Calculated properties

clean molybdenum (110) surface, full inhibitor layer of butyl(dimethylamino)dimethylsilane (bound by SiMe2(nBu)(NMe2) → SiC8H20N* + ½ H2), 1.54 nm² supercell, coverage of 2.0 molecules/nm² / optB88-vdW//r2SCAN+rVV10 (remark: r2SCAN+rVV10 missed its lab check on layers' densities and losses) / average reaction energy per molecule -1.43 eV / reaction energy of re-inserting the least stable molecule into the layer -0.95 eV
clean copper (111) surface, full inhibitor layer of imidazole (bound by imidazole → C3H3N2* + ½ H2), 1.48 nm² supercell, coverage of 6.1 molecules/nm² / r2SCAN+rVV10 (remark: this method missed its lab check on layers' densities and losses) / average reaction energy per molecule -0.61 eV / reaction energy of re-inserting the least stable molecule into the layer -0.37 eV
amorphous SiO₂ surface bearing 4.1 OH groups per nm², full inhibitor layer of isopropanol (bound by iPrOH → C3H7O* + H*, opening a bond of the surface), 1.45 nm² supercell, coverage of 1.4 molecules/nm² / ωB97M-V//r2SCAN+rVV10 (remark: r2SCAN+rVV10 missed its lab check on layers' densities and losses; one more molecule would fit; one patch of a glass that a learned potential made; sensitive to the site; the slab has a lower form; this layer may not form) / average reaction energy per molecule -1.30 eV
clean ruthenium (0001) surface, full inhibitor layer of 1,3-diisopropylimidazol-2-ylidene (bound by IiPr → C9H15N2* + ½ H2), 1.57 nm² supercell, coverage of 1.9 molecules/nm² / rev-vdW-DF2//r2SCAN+rVV10 (remark: r2SCAN+rVV10 missed its lab check on layers' densities and losses) / average reaction energy per molecule -1.82 eV / reaction energy of re-inserting the least stable molecule into the layer -1.07 eV
bare TiN(100), full inhibitor layer of isopropanol (bound by iPrOH → C3H7O* + ½ H2), 1.78 nm² cell, 5.0 molecules per nm² / r2SCAN+rVV10 (remark: this method missed its lab check on layers' densities and losses; its electronic state is in doubt) / average reaction energy per molecule -1.55 eV / reaction energy of re-inserting the least stable molecule into the layer -1.43 eV